Computed values

tetragonal Mg7Sn (No. 139), bismuth on the tin site (Bi_{Sn}), 1 out of 9 by r²SCAN => substitution energy E_sub 0.14 eV